We ran LDA on BaHTeI (P63mc) (remark: doubtful: it relaxed to a cell whose proportions differ from the given one's by over 8%) and found that its E_form is -1.26 eV/atom.
When ordered Mg0.8Zn0.2S (R3m) (+1.5% strain along the [11-20] axis, no transverse cell relaxation) is calculated with LDA, the calculated minimum direct band gap is 2.581 eV.